Calculations on Mo on Ga's site in β-Ga2O3 (C2/m) (charge 0, spin 3/2, on the Ga site with 6 O at a mean 2.00 Å, about Cs symmetry, nucleus: Ga with 4 O at 1.83 to 1.87 Å, 3.43 Å from the atom with the most spin, mean of 2 alike) with HSE yield a ⁶⁹Ga nuclear quadrupole coupling eQV_zz/h of 15.1 MHz, a nuclear quadrupole coupling asymmetry η of 0.68, a local spin population from Voronoi analysis of 0.003 electrons, a s contribution to the site's PAW-sphere spin magnetisation of 0.002 electrons and a l = 1 component of the spin population in the atom's PAW sphere of 0.002 electrons. With r2SCAN on HSE06 geometries, we obtain for the Li-O pair (LiGa–ON) in gallium nitride (charge 0, spin 1/2, about Cs symmetry, nucleus: Ga with 4 N at 1.92 to 1.96 Å, 1.94 Å from the atom with the most spin, mean of 2 alike) a ⁶⁹Ga nuclear quadrupole coupling eQV_zz/h of 14.6 MHz and a local spin population from Voronoi analysis of -0.007 electrons. With HSE, we obtain for the Ga-vacancy pair (GaAl–VAl) in theta-aluminum oxide (charge -2, spin 1/2, on the Al site with 4 O at a mean 1.77 Å and the Al site with 4 O at a mean 1.77 Å, about C1 symmetry, nucleus: Ga with 4 O at 1.82 to 1.88 Å, part of the defect, 6.04 Å from the atom with the most spin) a ⁶⁹Ga nuclear quadrupole coupling eQV_zz/h of 20.6 MHz, a nuclear quadrupole coupling asymmetry η of 0.65 and a local spin population from Voronoi analysis of 0.000 electrons. Calculations on the Ga-N pair (GaIn–NO) in bixbyite indium(III) oxide (charge +3, spin 1, on the In site with 6 O at a mean 2.19 Å, about C1 symmetry, nucleus: Ga with 4 O at 1.89 to 1.97 Å and 1 N at 2.06 Å, part of the defect, 2.06 Å from the atom with the most spin) with PBEsol on HSE06 geometries (remark: the ground state is unsure) yield a ⁶⁹Ga nuclear quadrupole coupling eQV_zz/h of 47.4 MHz and a local spin population from Voronoi analysis of 0.049 electrons. Calculations on Ga on Zr's site next to Ti on Zr's site in monoclinic ZrO2 (P21/c) (charge 0, spin 1/2, about C1 symmetry, nucleus: Ga with 4 O at 1.90 to 1.99 Å, part of the defect, 2.61 Å from the atom with the most spin) with DD-PBE0 on HSE06 geometries (remark: a lower, rearranged state exists) yield a ⁶⁹Ga nuclear quadrupole coupling eQV_zz/h of 25.8 MHz and a local spin population from Voronoi analysis of -0.004 electrons. Calculations on the Ga-Ga pair (GaMg–GaMg) in magnesium oxide (charge +1, spin 1/2, about C2v symmetry, nucleus: Ga with 6 O at 2.07 to 2.27 Å, part of the defect and with the most spin) with PBEsol on HSE06 geometries (remark: this charge is never the stable one) yield a ⁶⁹Ga nuclear quadrupole coupling eQV_zz/h of -0.13 MHz and a local spin population from Voronoi analysis of 0.291 electrons.